First-principles data

single adatom of Ta at a step of type A (square microfacet) on Rh(111) | r2SCAN+rVV10 (remark: the adatom is metastable, as it's lower once it enters or rearranges the surface; the slab's magnetism may be an artefact) | E(step foot) − E(terrace): -1.271 eV
Ge(100)-(2×1), with one OH and one H on each dimer, and every OH on the same side of the row, Zr atom (in Cl3Zr; bonded to 3 Cl, and to 2 O of the surface) of the adsorbed product of the step O-H* + ZrCl4 → O-ZrCl3* + HCl, coverage 0.78 per nm² | r2SCAN on r2SCAN+rVV10 geometries (remark: the product may have lower forms) | ground-state Bader charge of Zr: 2.45 e
gaseous IrMe, name: methyliridium | binary-encounter-Bethe (BEB) theory on G0W0 levels//ωB97X-D3(BJ) (remark: not checked against measurements) | electron-impact total ionization cross section (TICS) at 50 eV: 10.9 Å² | electron-impact total ionization cross section (TICS) at 70 eV: 11.1 Å² | electron-impact total ionization cross section (TICS) at 100 eV: 10.6 Å² | electron-impact total ionization cross section (TICS) at 200 eV: 8.31 Å² | electron-impact total ionization cross section (TICS) at 500 eV: 4.85 Å² | electron-impact total ionization cross section (TICS) at 1000 eV: 2.93 Å²
the aqueous oxidation of the Si-Si bond of SiH3-SiH3 (a cluster model of silicon) by H2O2, 2 further explicit waters, etchant at 1 mol/L, multistep oxidation | ωB97M-V/SMD//B3LYP-D4 (remark: this method missed its lab check) | ΔG of the reactant complex vs. separated reactants (25 °C): 28.8 kJ mol⁻¹ | Gibbs energy of activation Δ‡G for TS1 measured from the isolated reactants (formation of the Si-O bond, 25 °C): 118.0 kJ mol⁻¹ | ΔG(INT) vs. separated reactants (bond intact, 25 °C): 112.6 kJ mol⁻¹ | ΔG‡ of TS2 measured from the separated reactants at 25 °C (Si–O formation with Si–Si and O–O scission): 117.5 kJ mol⁻¹ | free energy of the product complex with respect to the isolated reactants at 25 °C: -478.6 kJ mol⁻¹
aqueous-phase InF2(H2O)-OIn(OH)2(H2O), before the bond indicated by the dash is attacked | B3LYP-D4/C-PCM | d(In–O) for the bond to the leaving group: 2.104 Å
loss of one O atom from adsorbed HCOOH to the Ru(0001) surface, leaving CHOH* and O*, at a CH3 precoverage of 5.9 per nm², surface cell area 1.02 nm² | rev-vdW-DF2 (remark: not checked against measurements; an adsorbed state may be short-lived) | energy change of the surface reaction, each species adsorbed on its own: -0.16 eV
zinc-blende ZnS (F-43m), interstitial Cr, in the growth that favours it most, with chemical potentials relative to the elements of -0.06 eV for Cr | r2SCAN with HSE06 band edges (remark: a lower state may be missing; an unsure finite-size correction; not checked against measurements) | formation energy at the VBM for charge state +3: -0.73 eV
amorphous In-Ga-Zn oxide (In:Ga:Zn = 1:1:2), O atom (bonded to 1 Ga and 3 Zn; 3.01 Å from the defect) at an O vacancy with one H 3.4 Å away (charge -1; as H on metal; the missing O was bonded to 1 Ga and 3 Zn; the metals nearest to the vacant site are Zn at 1.5 Å, Ga at 1.6 Å, Zn at 2.8 Å, Zn at 3.3 Å and Zn at 3.4 Å) | r2SCAN (remark: such values missed their lab check; a learned potential made the glass; metals trap two of the electrons, and in HSE06 such forms are almost never as stable as charge +1) | ¹⁷O QCC (C_Q): 2.43 MHz | quadrupolar asymmetry: 0.75
α-AlF3(01-12) at the hexacoordinated surface site, reaction Al(OiPr)3* → Al vacancy + Al(OiPr)3(g) at a top Al atom (originally bonded to 6 F), 1.92 nm² surface cell | HSE06-D3(BJ)//r2SCAN+rVV10 (remark: not checked against measurements; a state may be metastable) | energy required for desorption of the etch product: 5.06 eV
reactant complex of the gas-phase ligand exchange Ni(tmeda)Cl2 + SiH3N(CH3)2 → Ni(N(CH3)2)(tmeda)Cl + SiH3Cl, triplet; tmeda: tetramethylethylenediamine | PW6B95-D3(BJ)//ωB97X-D3(BJ) (remark: not checked against measurements) | H − H(separated reactants) at 298 K: -43.7 kJ mol⁻¹
V_O near the a-SiO2/1L-MoS2 interface, 2.5 Å into the amorphous SiO2 from interface 1, total charge 0, reaction: Si-Si + HCl → Si-Cl + H-Si | HISS (remark: one path at one site in one model; not checked against measurements) | initial-state energy on the reaction path, measured from the bare neutral site and isolated HCl: -0.21 eV | energy of the transition state with respect to the neutral site plus free HCl: 0.83 eV | final-state energy, EFS, with the bare neutral site and HCl in the gas phase as the energy zero: -2.40 eV
a-GaZnO (Ga:Zn = 5:1), O atom (bonded to 2 Ga and 1 Zn; 3.65 Å from the defect) at an O vacancy (charge +2; the missing O was bonded to 2 Ga and 2 Zn; nearest metals Ga at 2.2 Å, Ga at 2.4 Å, Zn at 2.5 Å, Zn at 2.8 Å and Ga at 3.4 Å) | LAK on r2SCAN geometries (remark: such values missed their lab check; a learned potential made the glass) | ¹⁷O QCC (C_Q): 5.00 MHz
RuTi (1 1 0) (Pm-3m, No. 221), 17.3 Å slab model cleaved across an interlayer gap of 2.17 Å, relaxed with (1×1) periodicity, each face ending in Ru and Ti, Ru atom 0.15 Å deeper than the atom nearest the vacuum | r2SCAN | outward displacement from the ideal bulk position: -0.15 Å | lateral displacement relative to the bulk-terminated position: 0.00 Å | QTAIM atomic charge: -1.37 e | closest Ru-Ti contact: 2.516 Å
β-Si3N4(0001) surface with 6.0 OH and 6.0 NH groups per nm², F atom (bonded to Mo; accepting 2 H bonds from N) of intact adsorbed MoF6, surface coverage 0.67 nm⁻² | r2SCAN on r2SCAN+rVV10 geometries (remark: the surface is metastable, as it has a lower form; a bond of the surface opens; less sure, as electrons probably drifted into a level that the hole pulls down) | Bader charge of F with the core hole (hole charge included): 0.00 e | Bader electrons gained by the adsorbate upon core-hole creation (overestimates the charge transfer): 0.21
single Fe atom on bare low-quartz SiO2(0001) whose surface is closed by siloxane bridges | rev-vdW-DF2 (remark: the same calculation in r2SCAN+rVV10 missed its lab check on metal adatoms) | energy change on adsorbing an isolated atom on the surface (negative if bound): -0.194 eV
O_i defect in amorphous In-Ga-Zn oxide, cation ratio In:Ga:Zn = 2:1:1, site hosting a peroxide (O–O) dimer at q = 0, O neighbours In at 2.25, 2.34 Å and O neighbours In at 2.23, 2.29, 2.30 Å, n-type limit with EF at the CBM, O chemical potential from ½O2 | HSE06 (relaxed in HSE06) (remark: a learned potential made the glass; not checked against measurements, and a related check on crystals missed; one site in one model; includes a lasting rearrangement of the glass) | formation energy in charge state -2: -0.86 eV
Nb (Im-3m), Pd on Nb's site at the 1/2⟨111⟩ screw dislocation, Burgers vector 1/2⟨111⟩, line along ⟨111⟩, one defect per 8.5 Å of line | RPBE on PBEsol geometries (remark: the same calculation in r2SCAN missed its lab check in other metals; only the best place tried, as it's hardly bound or is repelled) | binding energy to the dislocation (positive = attractive): -0.07 eV
InAlP2:Si (P-4m2, 12.5% of In sites, [Si] = 1.4×10²¹ cm⁻³), ordered alloy, periodically repeated neutral dopants, lattice constants fixed at the undoped r2SCAN values, no SOC | HSE06 on r2SCAN geometries (remark: this method missed its lab check) | rigid-band conductivity effective mass of the pure host at the same free-electron density: 0.438 m_0 | unscreened plasma energy Ep for an equal density of conduction electrons in the frozen band structure of the undoped crystal: 2.07 eV
bare TiO2 rutile (110) surface, Mo atom (in ClMoO2; bonded to 2 O and Cl, and to O of the surface) of reacted MoO2Cl2 (split into ClMoO2 (on O and Ti) and Cl (on Ti)), surface coverage 0.87 nm⁻² | r2SCAN ΔSCF on r2SCAN+rVV10 geometries (remark: its lab check passed, but had no case like this; its calibration, in a metal, may not carry over; other products may be lower; less sure, as electrons probably drifted into a level that the hole pulls down; functionals disagree widely; less sure for a transition metal in a compound) | Mo 3d5/2 BE (vs. E_vac of the adsorbate-free surface, one-point calibration to experiment): 238.43 eV
monoclinic HfO2, (H_i + In_Hf) complex, charge +1, spin 1/2, about C1 symmetry, nucleus: H with 1 O at 0.97 Å and 1 Hf at 2.40 Å, part of the defect, 2.88 Å from the atom with the most spin | DD-PBE0 on HSE06 geometries | A_iso(¹H): -0.42 MHz | ¹H anisotropic hyperfine constant b (A∥ = a + 2b): 2.21 MHz | net spin within the atom's Voronoi cell: -0.001 electrons
Ca adatom on a free-standing 1H-WSe2 monolayer containing a single top-layer Se vacancy, landing site when arriving from above, periodic 80-atom sheet | HSE06+rVV10 on r2SCAN+rVV10 geometries | E_HOMO vs. vacuum level on the side with the atom: -4.62 eV | ε_LUMO relative to E_vac on the atom's side: -3.36 eV
I atom transfer from adsorbed SiFI2 to the Si-terminated Mo5Si3(110) surface, leaving SiFI* | r2SCAN+rVV10//rev-vdW-DF2 (remark: not checked against measurements) | energy change of the surface reaction, each species adsorbed on its own: -1.14 eV
WC-type NTa, V_Ta-mediated Ag_Ta diffusion, path: the lowest for long-range travel within one plane | r2SCAN (remark: not checked against measurements) | lowest principal value of the elastic dipole difference, saddle point minus orientation-averaged ground state (positive = expansive): -4.3 eV | middle principal value of the elastic dipole difference between the transition state and the orientational average of the ground state, positive for expansion: -1.2 eV | maximum eigenvalue of the elastic dipole difference P_saddle − ⟨Pgs⟩, with ⟨ ⟩ the average over orientations (positive = expansive): 10.1 eV
zinc-blende GaP (F-43m), Cd on Ga's site next to Mg on Ga's site, charge -1, spin 1/2, about Cs symmetry, nucleus: P with 4 Ga at 2.36 to 2.37 Å, 7.72 Å from the atom with the most spin | DD-PBE0 on HSE06 geometries | net spin within the atom's Voronoi cell: 0.031 electrons
Mo2N (I4_1/amd, No. 141), free-standing (101) nanofilm (thickness 1.12 nm), 18-atomic-layer slab, Mo-terminated on both sides, unrelaxed spacing of 0.94 Å to the subsurface Mo/N layer, T = 300 K, transport along [1-1-1] | PBEsol + non-self-consistent spin-orbit coupling on rescaled r2SCAN geometries (remark: not checked against measurements) | G_ball/W (ΔEF = -0.2 eV): 5.16 G₀/nm | G_ball/W (ΔEF = -0.1 eV): 4.89 G₀/nm | G_ball/W (ΔEF = +0.1 eV): 6.12 G₀/nm | G_ball/W (ΔEF = +0.2 eV): 7.19 G₀/nm
Pt (Fm-3m, No. 225), He_i center, alternative low-energy site, He coordinated by 6 Pt, 1.97 Å from the nearest ideal Pt position | r2SCAN (remark: not checked against measurements; run without spin, though r2SCAN would give the crystal moments) | ZPE-uncorrected site energy measured from the r2SCAN-preferred helium site (2-fold coordinated by platinum): 0.01 eV
bare (010) surface of NiSi (space group Pnma, b < a and b < c), surface Ni atom (bonded to 5 Si, and to I of the adsorbate; level with the adsorbate-free surface's top heavy atom) beside intact adsorbed SiI4, surface coverage 0.89 nm⁻² | r2SCAN on r2SCAN+rVV10 geometries (remark: the thin slab distorts; the surface is metastable, as it has a lower form; partly dissociated, with a bond stretched by over 18%; at best metastable, as a reacted form is lower) | ground-state Bader charge of Ni: -0.17 e | Bader charge of Ni with the core hole (hole charge included): 0.14 e
alpha-Al2O3 (R-3c, No. 167), (Y_Al + Mg_Al) complex, q = +2, S = 3/2, approximately C1 symmetry | r2SCAN on HSE06 geometries | net spin magnetization summed over all Al sites: -0.06 electrons | net spin magnetization summed over all Mg sites: 0.00 electrons | net spin magnetization summed over all O sites: 3.04 electrons | net spin magnetization summed over all Y sites: 0.02 electrons
SiH3Cl* → SiH3* + Cl* on a CoSi(100) slab (Co/Si-terminated) with a preadsorbed Cl coverage of 8.5 nm⁻², surface cell area 1.17 nm² | optB88-vdW//rev-vdW-DF2 (remark: the same calculation in rev-vdW-DF2 missed its lab check on clean surfaces' barriers; the surface itself rearranges; an adsorbed state may be short-lived; the saddle has no imaginary mode on a rigid slab; the layer rearranges into a higher form than its reference, and a lower one may exist) | activation energy from the adsorbed reactant: 3.68 eV
bare W(110) surface, C atom (bonded to O and Ru, and to 3 W of the surface; one of 2 alike) of intact adsorbed tricarbonyl(1,3-cyclohexadiene)ruthenium, surface coverage 0.88 nm⁻² | PBEsol ΔSCF on r2SCAN+rVV10 geometries (remark: not checked against measurements; partly dissociated, with a bond stretched by over 18%) | core-level C 1s binding-energy shift (relative to C bonded to O and Ru in gaseous Ru(chd)(CO)3, after adding the adsorbate-free surface's work function): -3.21 eV
amorphous Ga2O3, O atom (bonded to 3 Ga; 2.94 Å from the defect) at an O vacancy holding two H (charge 0; as two H on metals; the missing O was bonded to 3 Ga; nearest metals Ga at 1.7 Å, Ga at 2.1 Å, Ga at 2.9 Å, Ga at 3.2 Å and Ga at 3.5 Å) | r2SCAN (remark: such values missed their lab check; a learned potential made the glass) | ¹⁷O QCC (C_Q): 5.17 MHz | quadrupolar asymmetry: 0.37
palladium cluster containing 5 atoms, supported on silver(111), lowest-energy isomer identified, without surface reaction | RPBE (remark: the same calculation in r2SCAN+rVV10 missed its lab check; rests on an intact structure that is metastable against reacting with the surface; this method wrongly makes the bulk metal magnetic) | E_form per atom (vs. bulk metal): 0.62 eV